DFT results

compound & symmetry & functional & magnetic moment [Bohr magnetons per atom] \\
\hline
TlHClF & #46 & r2SCAN & 0.00 \\
Cd$_3$SiO$_5$ & #215 & HSE06 & 0.00 \\
Cs$_2$LiScCl$_6$ (cesium lithium scandium chloride) & #225 & HSE06 & 0.00 \\
Rb$_2$HfF$_6$ (rubidium hafnium fluoride) & #164 & r2SCAN & 0.00 \\